Computed values

Formula  Case  Method  Remark  ΔE_conv [eV]
clean (111) surface of bixbyite Y2O3  reaction Y* + SnCl4(g) → [1 Sn in Y's place, with 1 Cl adsorbed]* + YCl3(g) at a top Y atom (originally bonded to 5 O), surface area of 1.94 nm² per cell  ωB97M-V//r²SCAN+rVV10  not checked against measurements  -0.73
pristine MgO(100) surface  reaction Mg* + TaF5(g) → [1 Ta in Mg's place, with 3 F adsorbed]* + MgF2(g) at a top Mg atom (originally bonded to 5 O), surface area of 1.41 nm² per cell  ωB97M-V//r²SCAN+rVV10  not checked against measurements  0.02
bare Cu2O(111)  reaction Cu* + HfCl4(g) → [1 Hf in Cu's place, with 3 Cl adsorbed]* + CuCl(g) at a top Cu atom (originally bonded to 1 O), 1.24 nm² cell  rev-vdW-DF2//r²SCAN+rVV10  not checked against measurements; a state may be metastable  -1.14
bare r-GeO2(110) (r = rutile)  reaction Ge* + NbF5(g) → [1 Nb in Ge's place, with 1 F adsorbed]* + GeF4(g) at a top Ge atom (originally bonded to 5 O), surface area of 1.43 nm² per cell  ωB97M-V//r²SCAN+rVV10  not checked against measurements; sensitive to the slab's thickness  -0.42
bare monoclinic ZrO2(-111)  reaction Zr* + 2 GaCl3(g) → [2 Ga in Zr's place, with 2 Cl adsorbed]* + ZrCl4(g) at a top Zr atom (originally bonded to 6 O), 1.33 nm² cell  rev-vdW-DF2//r²SCAN+rVV10  not checked against measurements  -0.52
bare r-SnO2(110) (r = rutile)  reaction Sn* + 2 In(CH3)3(g) → [2 In in Sn's place, with 2 CH3 adsorbed]* + Sn(CH3)4(g) at a top Sn atom (originally bonded to 5 O), surface area of 1.29 nm² per cell  HSE06-D3(BJ)//r²SCAN+rVV10  not checked against measurements; a state may be metastable; sensitive to the slab's thickness  -4.39